Computed values

Within PBE, K2Na3Ag3Se4 (Cm) (remark: doubtful: the cell and its end members may not have kept one structure) is found to have a mixing energy relative to KAg3Se2 and KNa3Se2 in the C2/m structure of -36.26 meV per atom.